Calculated properties

crystal	symmetry	functional	remark	ΔH_mix relative to Co4Pt5Ni4 (I4/m) and Co4Pd5Ni4 (I4/m) [meV atom⁻¹]
Co4PdPt4Ni4	No. 87	DFT (r2SCAN)	doubtful: it includes the strain energy of another functional's geometry	-17.59